We ran DFT (r2SCAN) on an O atom (bonded to 3 In; 2.71 Å from the defect) at an O vacancy (charge 0; the missing O was bonded to 3 In and 1 Ga; nearest metals Ga at 1.8 Å, In at 2.0 Å, In at 2.3 Å, In at 2.6 Å and Ga at 3.6 Å) in amorphous InGaZnO4 (remark: not checked against measurements; a learned potential made the glass; it may ionize in a larger cell; with the core hole its sign may differ) and found that its initial-state O 1s binding-energy shift (relative to its element's mean in the defect-free film) is -0.05 eV and its initial-state O 1s binding-energy shift (relative to the same atom without the defect) is 0.23 eV.